First-principles data

| compound | symmetry | system | method | remark | result |
|---|---|---|---|---|---|
| orthorhombic GeNbPd | Pnma, no. 62 | - | MS1 | doubtful: it includes the strain energy of another functional's geometry | enthalpy of formation -0.62 eV/atom |
| rhombohedral CSi | R3m, no. 160 | 2D slab, N = 3 layers | DFT (LDA) | - | mh* (harmonic average over directions) 1.407 m_e |
| Mg2AsN3 | Cmc21 | - | hybrid DFT (HSE06) | - | a-axis length 9.922 Å; unit-cell parameter b 5.739 Å; c 5.021 Å |
| FeRh2Sn | I4/mmm | neutral Fe vacancy, 32-atom cell, from the pure elements | MACE-MPA-0 (machine-learned potential) | - | formation energy 0.43 eV |
| monoclinic Al₂Co₃GeTi₂W | Pm, no. 6 | - | PET-OMat-S (machine-learned potential) | - | average volume per atom 13.8 A^3/atom |
| tetragonal Ni₂VZn | P4/mmm, no. 123 | (110) surface plane, t_film = 3.6 Å | DFT (PBEsol) | - | E_surf 2.41 J m-2 |
| YTi2Ru3 | P4/mmm | (110) surface, 6.6 Å film | DFT (r2SCAN) | - | E_surf 2.17 J m-2 |
| monoclinic Cd₅Hg₂Te₇ | Cm, no. 8 | neutral Hg-on-Te antisite (site 6 of 7), 42-site supercell | hybrid DFT (HSE06) | - | calculated energy separation between the highest filled and lowest empty states 0.000 eV; M_tot per cell 0.000 μB; largest atomic spin magnetic moment 0.062 μB |